Simulation summary

compound, space group, case, expt., theory, remark, result
Ga2O11Si3Sn, P1, -, -, HSE06+D3(BJ), -, lowest optical phonon at the zone centre (negative if imaginary) 62.62 cm⁻¹
LiNa2SbSe4, I-4, on the lattice of Na2LiPSe4, -, HSE06, -, calculated band gap 2.17 eV
hexagonal B2Hf, -, +1.5% uniaxial strain along [11-20], -, r2SCAN, without LO-TO splitting, highest zone-center phonon 808 cm⁻¹
Pt5S3Se5Te2, P3m1, at 6 GPa, -, HSE06+D3(BJ), -, volume 17.8 Å³ per atom
AsCl6MgTl, P312, -, -, PET-OMat-S (machine-learned potential), -, formation energy -1.34 eV per atom
Ag2CdGeTe4, I-4, -, -, r2SCAN, -, lattice constant a 6.427 Å; lattice constant c 12.51 Å; density 5.856 g/cm³; mean distance to the nearest neighbour 2.692 Å
Cu2MgSc, Fm-3m, +2% biaxial strain in the (111) plane, -, r2SCAN, -, volume 16.4 Å³ per atom
IrNb3, Pm-3n, -, -, SCAN+rVV10, -, formation energy -0.58 eV per atom
B19 NbPt, -, +1.6% uniaxial strain along [001], -, r2SCAN, -, volume 16.3 Å³ per atom
B6HfTi2, P6/mmm, on the lattice of HfZr2B6, -, HSE12, -, density of states within about 0.2 eV of the Fermi level 0.109 states/eV per atom
CdHgTe4Zn2, P-4m2, -, -, PBEsol, -, formation energy -0.32 eV per atom
CCuNO, Cmcm, -, -, rev-vdW-DF2, -, calculated smallest direct gap 1.975 eV
Al2GaInN4, Amm2, -1.5% biaxial strain in the (001) plane, -, PBEsol, -, volume 11.7 Å³ per atom
GeHf4Pb, I422, -, -, LDA, -, calculated band gap 0.00 eV
AgAuBr6, P312, -, -, r2SCAN, -, volume 27.9 Å³ per atom
MoRu2W3, Cmmm, on the lattice of Nb3MoRu2, -, HSE06, -, calculated band gap 0.00 eV
H6Mg2Sr, P-31m, -0.75% biaxial strain in the (11-20) plane, -, LDA, without LO-TO splitting, highest zone-center phonon 1357 cm⁻¹
C, R-3m, +2.4% uniaxial strain along [0001], "unstrained C (diamond, Fd-3m): highest zone-centre phonon = 1332 cm⁻¹ (single crystal, Raman)", GFN1-xTB (tight binding), "doubtful: the k-mesh, or the interpolation on it, may be too coarse; without LO-TO splitting", highest zone-center phonon 1514 cm⁻¹
BaSrCa2P2O, I4mm, +0.5% uniaxial strain along [001], -, HSE06, -, lattice constant a 4.596 Å; lattice constant c 16.37 Å; density 3.680 g/cm³; mean distance to the nearest neighbour 2.670 Å; shortest distance from P to its first shell of neighbours 3.092 Å; longest distance from P to its first shell of neighbours 3.386 Å
O3SnSr, R-3c, -, O3SnSr (Pnma): band gap = 4.16 eV, SOGGA11-X, -, calculated band gap 5.60 eV
AuKSe, Cmcm, -, -, r2SCAN, without LO-TO splitting, highest zone-center phonon 230 cm⁻¹
AuCaNiSi2, I-4m2, -, -, r2SCAN, -, density 6.894 g/cm³; mean distance to the nearest neighbour 2.556 Å; lattice constant a 4.136 Å; lattice constant c 9.910 Å; mean distance from the Au site to its 4 nearest neighbours 2.437 Å
GaIn2Na3O6, C2/m, -, -, r2SCAN, -, volume 11.9 Å³ per atom
Ba2Y2LiAg3, I4mm, -1.5% uniaxial strain along [001], -, LDA, -, volume 25.9 Å³ per atom